DFT results

With PET-OMat-S (machine-learned potential), we obtain for NbMo in P2/m a ΔE<sub>f</sub> of -0.05 eV/atom.
With r²SCAN, we obtain for monoclinic Sc<sub>2</sub>InYN<sub>4</sub> in P2/m, No. 10 (remark: doubtful: it includes the strain energy of another functional's geometry) a ΔE<sub>f</sub> of -1.55 eV/atom.
Calculations on cubic TaGe in F-43m, No. 216 with PET-OMat-S (machine-learned potential) yield a ΔE<sub>f</sub> of 1.03 eV/atom.
Calculations on tetragonal Sr<sub>2</sub>SnNbO<sub>6</sub> in P4/mmm, No. 123 with GGA-PBE yield a ΔE<sub>f</sub> of -2.46 eV/atom.
With RPBE, we obtain for V2S5 in I4/mmm (remark: doubtful: it includes the strain energy of another functional's geometry) a ΔE<sub>f</sub> of -0.28 eV/atom.
Calculations on monoclinic ordered W<sub>0.5</sub>Mo<sub>0.5</sub>Te<sub>2</sub> in Pm, No. 6 with r²SCAN (remark: doubtful: it includes the strain energy of another functional's geometry) yield a ΔE<sub>f</sub> of -0.19 eV/atom.
With r²SCAN, we obtain for tetragonal BaCdAsF in P4/nmm, No. 129 a ΔE<sub>f</sub> of -2.10 eV/atom.
With SCAN, we obtain for tetragonal Pb<sub>2</sub>ZrSnO<sub>6</sub> in I4mm, No. 107 (remark: doubtful: it includes the strain energy of another functional's geometry) a ΔE<sub>f</sub> of -2.21 eV/atom.
With PET-MAD-S 1.6 (machine-learned potential), we obtain for cubic ordered CdTe<sub>0.75</sub>Se<sub>0.25</sub> in P-43m, No. 215 a ΔE<sub>f</sub> of -0.62 eV/atom.
With r²SCAN, we obtain for cubic Ti<sub>3</sub>SiGe<sub>4</sub> in P-43m, No. 215 (remark: doubtful: it includes the strain energy of another functional's geometry) a ΔE<sub>f</sub> of 0.39 eV/atom.
As measured, LiF (cubic, Fm-3m) has a formation enthalpy of -612.1 kJ/mol (298 K). With DFT-LDA, we obtain for wurtzite LiF in P6<sub>3</sub>mc, No. 186 a ΔE<sub>f</sub> of -3.07 eV/atom.
With PET-OMat-S (machine-learned potential), we obtain for monoclinic Fe<sub>3</sub>NiB<sub>4</sub> in Pm, No. 6 a ΔE<sub>f</sub> of -0.33 eV/atom.
Calculations on RbK2Mn3F9 in P63/mmc with PBE+U yield a ΔE<sub>f</sub> of -3.01 eV/atom.
Calculations on orthorhombic ordered InCl<sub>0.5</sub>I<sub>0.5</sub> in Amm2, No. 38 with rev-vdW-DF2 yield a ΔE<sub>f</sub> of -0.81 eV/atom.
With revPBE, we obtain for rhombohedral LiSr<sub>3</sub>NbO<sub>6</sub> in R-3c, No. 167 a ΔE<sub>f</sub> of -2.64 eV/atom.
With GGA-PBE, we obtain for orthorhombic Ho<sub>2</sub>TbCr<sub>2</sub>Ge<sub>2</sub> in Pbcm, No. 57 a ΔE<sub>f</sub> of -0.31 eV/atom.
Calculations on hexagonal B<sub>2</sub>NSb in P-6m2, No. 187 with PET-OMAD-S (machine-learned potential) (remark: doubtful: it includes the strain energy of another functional's geometry) yield a ΔE<sub>f</sub> of 1.59 eV/atom.
With GGA-PBE, we obtain for tetragonal RuCoAl<sub>2</sub> in P4/mmm, No. 123 a ΔE<sub>f</sub> of -0.62 eV/atom.
Calculations on trigonal CdMg<sub>2</sub>Sb<sub>2</sub> in P-3m1, No. 164 with GGA-PBE yield a ΔE<sub>f</sub> of -0.20 eV/atom.
Measurements on MgGeO3 (phase not stated) find a formation enthalpy of -1208.3 kJ/mol (298 K). With SevenNet-0+D3(BJ) (machine-learned potential), we obtain for MgGeO3 in R32 a ΔE<sub>f</sub> of -2.21 eV/atom.
Calculations on orthorhombic Zn<sub>3</sub>Se<sub>2</sub>Te in Imm2, No. 44 with GGA-PBE yield a ΔE<sub>f</sub> of -0.62 eV/atom.
Calculations on B2 TiAu in Pm-3m, No. 221 with GGA-PBE yield a ΔE<sub>f</sub> of -0.31 eV/atom.
With MACE-MPA-0 (machine-learned potential), we obtain for orthorhombic KAlSTe in Pmm2, No. 25 a ΔE<sub>f</sub> of -0.88 eV/atom.
Calculations on monoclinic SnGeGaSb<sub>3</sub>Se<sub>8</sub> in Pm, No. 6 with DFT-LDA (remark: doubtful: it includes the strain energy of another functional's geometry) yield a ΔE<sub>f</sub> of -0.20 eV/atom.